First-principles data

With r²SCAN+rVV10, we obtain for the Th2Ge2As (112) surface [I4/mmm, No. 139] a work function of 3.70 eV. With GGA-PBE, we obtain for the BaLaAu (010) surface [Cmcm, No. 63] a work function of 2.20 eV. Calculations on the (001) surface of RbIrGe [P4/nmm] with GGA-PBE yield a work function of 1.78 eV. With r²SCAN+rVV10, we obtain for the Ba3Al2Si2 (001) surface [Immm, No. 71] a work function of 1.79 eV. With r²SCAN, we obtain for the LaIrSi2 (061) surface [Cmcm, No. 63] a work function of 3.74 eV. Calculations on the BaNbS3 (10-10) surface [P63/mmc, No. 194] with r²SCAN yield a work function of 3.35 eV. Calculations on the B2 PdCu (210) surface [Pm-3m, No. 221] with r²SCAN yield a work function of 4.82 eV. With r²SCAN, we obtain for the Pd2TiAl (10-10) surface [P63/mmc, No. 194] a work function of 4.38 eV. Calculations on the Ca2GaON (110) surface [P4/nmm, No. 129] with r²SCAN yield a work function of 2.97 eV. With r²SCAN+rVV10, we obtain for the CrB-type TiB (010) surface a work function of 3.50 eV. With r²SCAN, we obtain for the (11-23) surface of BaNi12B6 [R-3m] (no spin) a work function of 4.35 eV. Calculations on the HfCd (001) surface [P4/nmm, No. 129] with r²SCAN yield a work function of 3.62 eV. Calculations on the Th2Co2Bi (001) surface [Pmmn, No. 59] (NM calculation) with r²SCAN+rVV10 yield a work function of 4.26 eV. With r²SCAN+rVV10, we obtain for the NiTi2Te4 (101) surface [C2/m, No. 12] a work function of 4.62 eV. Calculations on the CuRhSnS4 (101) surface [Imma, No. 74] with r²SCAN yield a work function of 5.22 eV. With r²SCAN, we obtain for the hexagonal WC (0001) surface [P-6m2, No. 187] a work function of 5.97 eV. In experiments on WC (P-6m2), the work function is 4.3 eV (approximate value).